Computed values

[a learned potential (on structures that it relaxed and DFT didn't)] LiNi2O4 (Imma), ion: Li, by: vacancy, directions: 3: activation energy for lithium migration in all three dimensions by the vacancy mechanism, from a machine-learned interatomic potential = 0.54 eV